[r2SCAN+rVV10] hydroxyl-covered monoclinic ZrO2(001) with a bridging OH density of 7.5 × 10¹⁴ cm⁻², Ta atom (in C12H29N3Ta; bonded to 3 N, and to 3 O of the surface) of the adsorbed product of the step O-H* + Ta(NtBu)(NEt2)3 → O-Ta(NtBu)(NEt2)2* + HNEt2, coverage 0.93 per nm² (remark: the product may have lower forms): minimum bond distance r_min(Ta–N) = 1.78 Å, maximum Ta–N bond length = 2.13 Å, min. Ta-O bond length (to surface) = 2.15 Å, d_max(Ta–O_surf) = 2.35 Å, height z (z = 0 at the top heavy atom of the adsorbate-free surface) = 1.2 Å
[r2SCAN+rVV10] bare cubic TaN(100), distorted, surface Ta atom (bonded to 5 N, and to N of the adsorbate; 0.6 Å below the adsorbate-free surface's top heavy atom) beside intact adsorbed HNMe2, coverage 0.65 per nm² (remark: the thin slab distorts; the surface is metastable, as it has a lower form): minimum bond distance r_min(Ta–N) = 2.22 Å, maximum Ta–N bond length = 2.27 Å, Ta(surface)-N(adsorbate) bond distance = 2.34 Å